First-principles data

crystal  symmetry  system  theory  remark  E$_{form}$ [eV atom⁻¹]
ScMnC2  R-3m  -  SevenNet-0 (machine-learned potential)  doubtful: it relaxed to a cell whose proportions differ from the given one's by over 8%  -0.3
trigonal SnSi$_4$C$_5$  No. 156  -  r2SCAN  doubtful: it includes the strain energy of another functional's geometry  0.0
BiVSe2Te2  P2/m  -  PBE+D3(BJ)  -  -0.3
orthorhombic Al$_3$LuLa$_2$O$_9$  No. 65  -  LAK  doubtful: it includes the strain energy of another functional's geometry  -3.6
NbPCl  P-6m2  -  PBE+D3(BJ)  -  -0.5
rhombohedral Cd$_2$Cs$_2$Br$_3$Cl$_3$  No. 166  -  LDA  -  -1.6
tetragonal Nb$_2$TaP$_3$  No. 139  -  PET-OMAD-S (machine-learned potential)  -  -0.6
CoNbSe4  P-6m2  -  rev-vdW-DF2  -  -0.5
NbS$_2$  -  2D form  PBE  -  -1.0
tetragonal SnPb$_4$Te$_5$  No. 139  -  PBE  -  -0.4
trigonal IrCo  No. 164  -  SCAN  doubtful: it includes the strain energy of another functional's geometry  0.0
monoclinic Ti$_2$SeTe$_3$  No. 11  -  PET-OMAD-S (machine-learned potential)  doubtful: it includes the strain energy of another functional's geometry  -0.8
Pb2CdSeTe2  I4mm  -  r2SCAN+rVV10  doubtful: it includes the strain energy of another functional's geometry  -0.5
monoclinic SbAl$_2$PAs$_2$  No. 8  -  TPSS  doubtful: it includes the strain energy of another functional's geometry  -0.2
tetragonal SnMgO$_2$  No. 129  -  MACE-MPA-0 (machine-learned potential)  doubtful: it includes the strain energy of another functional's geometry  -1.9
ReMoS2Se2  R3m  -  PBE+D3(BJ)  -  -0.5
rhombohedral TiHfPb$_2$O$_6$  No. 160  -  LDA  doubtful: it includes the strain energy of another functional's geometry  -2.8
TaIrS4  P2/m  -  LDA  doubtful: it includes the strain energy of another functional's geometry  -0.8
monoclinic CrW$_2$Ta$_2$Zr  No. 12  -  PBE  -  0.1
NbWTe₄  P6̄m2, hexagonal  -  r2SCAN+rVV10  doubtful: it includes the strain energy of another functional's geometry  -0.3
tetragonal TaScSr$_2$O$_6$  No. 123  -  PBEsol  -  -3.2
triclinic Pt$_2$FeCuF$_{12}$  No. 2  -  PBEsol  -  -1.6
monoclinic InYN$_2$  No. 6  -  MS2  doubtful: it includes the strain energy of another functional's geometry  -0.8
Sn2SSe3  P3m1  -  PBE+D3(BJ)  -  -0.4